Computed values

[PBE] NbCrSe4 in Cmmm, no. 65, at the lattice parameters of CrNbS4: density of states within about 0.2 eV of the Fermi level = 0.585 states/eV per atom, spin polarisation near the Fermi level = 13.72 %, largest spin moment on one atom = 1.821 μB
[revTPSS] VNbO4 in Cmmm, no. 65, [001] axis strained by +2.25%, remaining dimensions unchanged: density of states within about 0.2 eV of the Fermi level = 0.512 states/eV per atom, spin polarisation near the Fermi level = 93.91 %, largest spin moment on one atom = 1.733 μB
[PBE] LiHgSn in P63/mmc: density of states within about 0.2 eV of the Fermi level = 0.487 states/eV per atom
[r²SCAN] Pd2Ag3LiH4 in Amm2, no. 38, uniaxial strain ε = +2% along [100]: density of states within about 0.2 eV of the Fermi level = 0.110 states/eV per atom
[PBEsol] Nb2Ta2HfC5 in R-3m, no. 166, -4.5% biaxial strain in (0001), no Poisson relaxation: density of states within about 0.2 eV of the Fermi level = 0.283 states/eV per atom
[vdW-DF] LiSb in P4/mmm, no. 123: density of states within about 0.2 eV of the Fermi level = 0.347 states/eV per atom, mean Fermi velocity = 11.95 10⁵ m/s, shear modulus (Hill average) = 11.12 GPa, Young's modulus (Hill average) = 30.30 GPa, elastic constant C11 = 95.64 GPa, elastic constant C12 = 7.44 GPa
[r2SCAN+rVV10] ordered Ta3Ge0.5Si0.5 in Pm-3, no. 200, +2% isotropic strain within the (001) plane: density of states within about 0.2 eV of the Fermi level = 0.929 states/eV per atom
[PBE] AuIrTi6 in Pm-3, no. 200: density of states within about 0.2 eV of the Fermi level = 1.230 states/eV per atom
[r2SCAN+rVV10] Al4NiAg3 in R3, no. 146, at the lattice parameters of Pt3NiAl4: density of states within about 0.2 eV of the Fermi level = 0.198 states/eV per atom
[LDA] B2 MnV: density of states within about 0.2 eV of the Fermi level = 0.359 states/eV per atom, mean Fermi velocity = 5.350 10⁵ m/s
[PBE+D3(BJ)] ordered NbS1.5Se0.5 in P3m1, no. 156, at a pressure of 1.5 GPa: density of states within about 0.2 eV of the Fermi level = 0.874 states/eV per atom
[LDA] A15 Mo3Ga in Pm-3n, +2.4% biaxial strain in the (110) plane: density of states within about 0.2 eV of the Fermi level = 0.472 states/eV per atom
[PBEsol] TeMoO6 in P4/mmm, no. 123 (remark: doubtful): density of states within about 0.2 eV of the Fermi level = 0.054 states/eV per atom
[r²SCAN] NiAu4 in Im-3m, on the lattice of NiHg4 (remark: doubtful): density of states within about 0.2 eV of the Fermi level = 0.666 states/eV per atom
[WC] PtCo2Fe3 in P-3m1, no. 164: density of states within about 0.2 eV of the Fermi level = 1.060 states/eV per atom, spin polarisation near the Fermi level = -72.94 %, largest spin moment on one atom = 2.779 μB
[PBEsol] CrBaS2 in P4/nmm, no. 129 (remark: doubtful): density of states within about 0.2 eV of the Fermi level = 0.138 states/eV per atom, spin polarisation near the Fermi level = 60.72 %
[PBEsol] Nb2AsP in Imm2, +2% biaxial strain in the (100) plane: density of states within about 0.2 eV of the Fermi level = 0.190 states/eV per atom, energy relative to the unstrained cell = 11.60 meV/atom, mean in-plane stress, positive in tension = 5.785 GPa
[AM05] NbN in Fm-3m, no. 225 (remark: doubtful): density of states within about 0.2 eV of the Fermi level = 0.432 states/eV per atom
[TPSS] NbC in P-6m2, no. 187: density of states within about 0.2 eV of the Fermi level = 0.842 states/eV per atom, mean Fermi velocity = 3.629 10⁵ m/s
[optB88-vdW] MnP-type NiSi, strained +1.5% in shear between [010] and [100]: density of states within about 0.2 eV of the Fermi level = 0.264 states/eV per atom
[PBEsol] HgNdMgNa in F-43m, no. 216 (remark: not the ground state): density of states within about 0.2 eV of the Fermi level = 2.366 states/eV per atom, mean Fermi velocity = 1.242 10⁵ m/s, spin polarisation near the Fermi level = 58.18 %, shear modulus (Hill average) = 12.16 GPa, Young's modulus (Hill average) = 32.23 GPa, elastic constant C11 = 37.01 GPa
[PBE+rVV10L] ordered Ta0.5Nb0.5P in P-6m2, no. 187: density of states within about 0.2 eV of the Fermi level = 0.172 states/eV per atom, mean Fermi velocity = 3.696 10⁵ m/s
[PBEsol] InGaNAs in R3m, +1.2% biaxial strain in the (0001) plane: density of states within about 0.2 eV of the Fermi level = 0.281 states/eV per atom
[PBEsol] Nb2TaZrN4 in Pmm2, no. 25, +2.4% biaxial strain in (001), no Poisson relaxation: density of states within about 0.2 eV of the Fermi level = 0.373 states/eV per atom, energy relative to the unstrained cell = 27.77 meV/atom, mean in-plane stress, positive in tension = 16.68 GPa